First-principles data

PBEsol predicts that tetragonal Zr2Ga (#140) has a density of 7.074 g/cm³, a mean distance to the nearest neighbour of 2.799 Å, a lattice constant a of 6.623 Å, a lattice constant c of 5.398 Å and a mean distance from the Ga site to its 10 nearest neighbours of 2.820 Å. When it is measured, a = 6.712, c = 5.443 Å (CuAl2 type). PBE gives tetragonal Sr2PbRuO6 (#87) a calculated band gap of 0.0 eV. r2SCAN gives monoclinic Ag2CoGeO4 (#7) a largest spin moment on one atom of 2.640 μB. PBE gives Zn4SeTe3 (R3m) a hole mass (harmonic mean over directions) of 0.165 m_e.